Computed values

Pd$_{3}$Te$_{2}$ [Ibam] by DFT (r2SCAN) → formation energy from the elements -0.34 eV/atom
ScFe$_{2}$Pd$_{9}$ [P4/mmm] by DFT (r2SCAN) → g(E$_{F}$) 0.51 per eV per atom